{"compound": "Ag₃GeF₇", "space_group": "No. 160", "system": "+1.5% uniaxial strain along [11-20]", "method": "r2SCAN", "effective mass of electrons [m_e]": 0.47}